Calculated properties

| formula | space group | functional | result |
|---|---|---|---|
| Ag2 I8 Np1 | C2/m | r2SCAN+rVV10 | modulus of the Np atomic spin moment with SO coupling 3.02 Bohr magnetons |
| Li4PbRhO6 | C2 | DFT-r2SCAN | modulus of the Rh atomic spin moment with SO coupling 0.53 Bohr magnetons; total spin magnetic moment with spin-orbit coupling 0.98 μB per formula unit |
| Pt2 Ru1 V1 | P4/mmm | DFT-r2SCAN | modulus of the V atomic spin moment with SO coupling 1.11 Bohr magnetons; modulus of the Ru atomic spin moment with SO coupling 0.57 Bohr magnetons; total spin magnetic moment with spin-orbit coupling 0.43 μB per formula unit |
| Ac1 Cu3 F12 Rb2 | R-3m | DFT-r2SCAN | modulus of the Cu atomic spin moment with SO coupling 0.95 Bohr magnetons; total spin magnetic moment with spin-orbit coupling 3.99 μB per formula unit |